Si vacancy near the interface of SiO₂ on the polar faces of 4H-SiC (model 3), 5.8 Å into the 4H-SiC from interface 1, the Si face, (0001), of 4H-SiC against SiO2, at a site bonded to 4 C / HSE06 (remark: one site in one model) / total spin moment in charge state -1: 3 μ_B / shortest C···C separation across the vacancy, charge state -1: 3.18 Å / highest Hirshfeld atomic spin density, on C, q = -1: 0.49 μ_B